Calculated properties

When MgTiO3 [C2/m] (+2% biaxial strain in the (001) plane) is calculated with PBE (remark: doubtful), the mean electron mass is 4.11 electron masses.
When orthorhombic ordered Si0.25Ge0.75O2 [Immm] (-2% isotropic strain within the (001) plane) is calculated with PBEsol+D3, the mean electron mass is 0.31 electron masses.
We ran PBE on BaSi6N8 [Imm2] and found that its mean electron mass is 1.02 electron masses.
When triclinic vanadia (V2O5) [P-1] (+3% isotropic strain within the (100) plane) is calculated with PBE+D3(BJ) (remark: doubtful), the mean electron mass is 2.78 electron masses.
We ran PBEsol on CaLa2TiO6 [P21/c] (+0.75% uniaxial strain along [010]) (remark: doubtful: the differences between the cells may be largely numerical noise or rounding) and found that its mean electron mass is 1.66 electron masses.
When cubic lead metastannate (PbSnO3) [Pm-3m] (lattice fixed to that of PbTiO3) is calculated with PBEsol, the mean electron mass is 0.31 electron masses.
We ran PBEsol on rhombohedral ordered In0.2Al0.8P [R3m] and found that its mean electron mass is 0.34 electron masses.
We ran optB86b-vdW on monoclinic BN4Sc3 [Pm] (under 9 GPa) and found that its mean electron mass is 0.88 electron masses.
We ran GLLB-SC on rhombohedral CLiNO [R3m] and found that its mean electron mass is 0.69 electron masses.
When FeAsS [P21/c] (-4.5% biaxial strain in the (100) plane, other dimensions held) is calculated with r2SCAN (remark: doubtful), the mean electron mass is 2.10 electron masses.
When tetragonal Al2HfO6Pb [P4/mmm] is calculated with revPBE, the mean electron mass is 0.51 electron masses.
We ran PBE on monoclinic ordered ZnSn0.5Ge0.5N2 [Pc] (-0.5% isotropic strain within the (010) plane) and found that its mean electron mass is 0.10 electron masses.
When TaNbN2 [Imm2] is calculated with revTPSS, the mean electron mass is 0.45 electron masses.
We ran PBEsol on monoclinic CaCdMg2Se4 [Cm] (lattice fixed to that of Mg2CdCaS4) and found that its mean electron mass is 0.18 electron masses.
When rhombohedral AgBr2Cu [R3m] (+2.25% strain along the [0001] axis, no transverse cell relaxation) is calculated with PBE, the mean electron mass is 0.14 electron masses.
When HfSiO4 [Fmmm] (-1.2% biaxial strain in the (100) plane) is calculated with LDA, the mean electron mass is 1.05 electron masses.
When tetragonal As2Ga3P [I-4m2] is calculated with LAK, the mean electron mass is 0.08 electron masses.
When trigonal ordered Ge0.25Si0.75C [P3m1] (+1.5% strain along the [0001] axis, no transverse cell relaxation) is calculated with GLLB-SC, the mean electron mass is 0.37 electron masses.
When orthorhombic Ca2O9SrTi3 [Amm2] is calculated with PBEsol+U, the mean electron mass is 0.73 electron masses.
We ran PBEsol on monoclinic In2N4ScY [Pm] (+1.5% isotropic strain within the (001) plane) and found that its mean electron mass is 0.21 electron masses.
When monoclinic Na6O8SiW [P2] is calculated with PBEsol, the mean electron mass is 3.39 electron masses.
We ran WC on monoclinic As3LaO8 [Cm] and found that its mean electron mass is 1.35 electron masses.
When rhombohedral Al2NP [R3m] is calculated with mBJ, the mean electron mass is 0.26 electron masses.
We ran PBEsol on orthorhombic ordered Mg0.4Zn0.6O [Imm2] (+1% isotropic strain within the (010) plane) and found that its mean electron mass is 0.23 electron masses.